First-principles data

CaSb2Te4 (#166) by r2SCAN+rVV10 => lowest optical vibration 32 cm⁻¹, highest vibration at Γ, with the longitudinal shift 226 cm⁻¹
coesite (silicon dioxide) by r2SCAN => energy of formation -3.0 eV per atom [experimental value: formation enthalpy -906.31 kJ/mol, or -3.1311 eV/atom (coesite, 298 K)]
Bi3NiZr5 (#193) by r2SCAN+rVV10 => volume 22 Å³ per atom
Sc3GaO (Pm-3m) by PBEsol with the coupling to phonons => Sommerfeld coefficient γ 9.08 mJ/(mol K²)